First-principles data

- ordered Mg0.25Zn0.75Te [No. 215]: r2SCAN+rVV10 magnetic moment per atom 0.00 μB/atom
- NaSnP [No. 186]: rev-vdW-DF2 magnetic moment per atom 0.00 μB/atom
- NaOs3O9 [No. 164]: r2SCAN ρ 7.67 g/cm^3, E_hull (compound itself excluded from the hull) 28 meV atom⁻¹, cohesive energy (E_coh) 5.11 eV per atom, DOS at the Fermi level 0.29 per eV per atom
- ordered Ba0.5Ca1.5SiO4 [No. 147]: HSE06 theoretical minimum vertical gap between the valence and conduction bands 6.61 eV
- Li6Pt2Sn [No. 191]: r2SCAN enthalpy of formation -0.54 eV per atom
- NaBiAl2O6 [No. 146]: HSE06 theoretical minimum vertical gap between the valence and conduction bands 2.37 eV
- K2CuBr2Cl2 [Cmmm]: r2SCAN+rVV10 magnetic moment per atom 0.00 μB/atom
- Be2AlB2 [No. 194]: r2SCAN enthalpy of formation 0.02 eV per atom
- baddeleyite-type titania [No. 14]: HSE06 theoretical energy band gap 3.84 eV [lab value: TiO2 (phase not stated): band gap 3.05 eV (at T above 800 K)]
- Mn5O8 [No. 12]: PBE enthalpy of formation -1.66 eV per atom
- GdLu2ScAl4 [No. 123]: r2SCAN enthalpy of formation -0.42 eV per atom
- KNiO [C2/m]: r2SCAN+rVV10 magnetic moment per atom 0.00 μB/atom
- MnFe2SiN4 [No. 5]: r2SCAN largest atomic magnetic moment 3.58 Bohr magnetons, μ_0M_s 0.00 T
- NbFe4Si2 [No. 136]: r2SCAN magnetic moment per atom 1.33 μB/atom
- Hf2RuPdSb2 [No. 122]: PBE ρ 10.54 g/cm^3, E_hull (compound itself excluded from the hull) -108 meV atom⁻¹, cohesive energy (E_coh) 5.49 eV per atom
- Y2NiAs2 [P63/mmc]: r2SCAN enthalpy of formation -1.42 eV per atom